Formula & Symmetry & Case & Method & Formation energy [eV] \\
\hline
anatase HfO$_{2}$ & I4$_{1}$/amd & neutral native Hf interstitial, 30-atom supercell, O-rich conditions & SevenNet-l3i5+D3(BJ) (machine-learned potential) & 15.1 \\